Simulation summary

formula  symmetry  case  method  remark  result
Si2CSn  Fmm2  (001)-plane biaxial strain: +2.4%  optB88-vdW  -  E(ε) − E(0) 12.44 meV atom⁻¹; mean in-plane stress (negative in compression) 4.108 GPa
Y6WO12  R-3  uniaxial strain ∥ [0001]: +2.4%  DFT (r2SCAN)  -  E(ε) − E(0) 4.994 meV atom⁻¹; applied uniaxial stress (σ > 0 for tension) 4.787 GPa
Ga2Sb  P63/mmc  +1.2% uniaxial strain along [0001]  DFT (r2SCAN)  doubtful  E(ε) − E(0) 0.591 meV atom⁻¹
RbTlCuAuI4  C2  +1% uniaxial strain along [100]  DFT (r2SCAN)  -  E(ε) − E(0) 0.240 meV atom⁻¹; applied uniaxial stress (σ > 0 for tension) 0.192 GPa
GeSi7  P-4m2  uniaxial strain ∥ [001]: -1.5%  WC  -  E(ε) − E(0) 1.667 meV atom⁻¹; applied uniaxial stress (σ > 0 for tension) -1.715 GPa
Zn2HgSe2Te  Cm  [100], [010] shear strain component = +0.75%  Stillinger-Weber (force field)  -  E(ε) − E(0) 0.119 meV atom⁻¹; shear stress component 0.176 GPa
CdGeAsSb  Cc  ε_biax = +2% in the (100) plane, all other strains zero  DFT (r2SCAN)  -  E(ε) − E(0) 8.725 meV atom⁻¹; mean in-plane stress (negative in compression) 2.357 GPa
In2Bi2Se5  P-3m1  -4.5% biaxial strain in the (0001) plane, other dimensions held  SevenNet-0+D3(BJ) (machine-learned potential)  -  E(ε) − E(0) 39.99 meV atom⁻¹; mean in-plane stress (negative in compression) -5.762 GPa
Zr3TiO8  P-43m  (001)-plane biaxial strain: -0.8%  DFT (r2SCAN)  -  E(ε) − E(0) 1.915 meV atom⁻¹; mean in-plane stress (negative in compression) -3.558 GPa
B2NP  I-42d  uniaxially strained by +2% along [100], zero transverse strain  PET-OMAD-S (machine-learned potential)  -  E(ε) − E(0) 4.855 meV atom⁻¹; applied uniaxial stress (σ > 0 for tension) 9.198 GPa
Li4HF3  Pm-3m  [110], [001] shear strain component = +2.25%  TM  -  E(ε) − E(0) 0.745 meV atom⁻¹; shear stress component 1.381 GPa
ZnSiN2  R-3m  uniaxially strained by +2.4% along [0001], zero transverse strain  PET-MAD-S 1.6 (machine-learned potential)  -  E(ε) − E(0) 7.811 meV atom⁻¹; applied uniaxial stress (σ > 0 for tension) 12.13 GPa
chalcopyrite ZnSnN2  -  uniaxial strain ∥ [001]: -1%  PET-MAD-S 1.6 (machine-learned potential)  -  E(ε) − E(0) 0.453 meV atom⁻¹; applied uniaxial stress (σ > 0 for tension) -1.049 GPa
Ba2Zn2AsSbF2  P4mm  uniaxially strained by -1.5% along [100], zero transverse strain  GAM  -  E(ε) − E(0) 1.676 meV atom⁻¹; applied uniaxial stress (σ > 0 for tension) -1.339 GPa
A15 Nb3Au  -  (111)-plane biaxial strain: +3%  PET-OMat-S (machine-learned potential)  -  E(ε) − E(0) 9.602 meV atom⁻¹; mean in-plane stress (negative in compression) 3.606 GPa
InGaAlN3  Cm  (010)-plane biaxial strain: +1.6%  SevenNet-0 (machine-learned potential)  -  E(ε) − E(0) 6.858 meV atom⁻¹; mean in-plane stress (negative in compression) 5.348 GPa
MgTe  F-43m  +2.4% biaxial strain in the (001) plane, other dimensions held  DFT (r2SCAN)  -  E(ε) − E(0) 9.784 meV atom⁻¹; mean in-plane stress (negative in compression) 1.807 GPa
BiSb3O8  C2  (001)-plane biaxial strain: +2%  PET-OMAD-S (machine-learned potential)  -  E(ε) − E(0) 6.858 meV atom⁻¹; mean in-plane stress (negative in compression) 4.171 GPa
GeSi3  Cc  uniaxially strained by +3% along [100], zero transverse strain  PET-OMat-S (machine-learned potential)  -  E(ε) − E(0) 7.755 meV atom⁻¹; applied uniaxial stress (σ > 0 for tension) 4.066 GPa
post-perovskite MgGeO3  Cmcm  -1% biaxial strain in the (010) plane  DFT (r2SCAN)  -  E(ε) − E(0) 2.876 meV atom⁻¹; mean in-plane stress (negative in compression) -5.162 GPa
BeAl2Te3Se  P1  uniaxial strain ∥ [100]: +1.5%  DFT (LDA)  -  E(ε) − E(0) 0.782 meV atom⁻¹; applied uniaxial stress (σ > 0 for tension) 0.675 GPa
In5GaAs3PSb2  P1  (010)-plane biaxial strain: +2.4%  PET-MAD-S 1.6 (machine-learned potential)  -  E(ε) − E(0) 7.497 meV atom⁻¹; mean in-plane stress (negative in compression) 1.677 GPa
pyrite-type SiN2  -  uniaxial strain ∥ [111]: +1%  GFN1-xTB (tight binding)  -  E(ε) − E(0) 1.487 meV atom⁻¹; applied uniaxial stress (σ > 0 for tension) 6.163 GPa
Sr4ZnCdBi4  Cm  (001)-plane biaxial strain: +1.2%  DFT (r2SCAN)  -  E(ε) − E(0) 1.839 meV atom⁻¹; mean in-plane stress (negative in compression) 0.700 GPa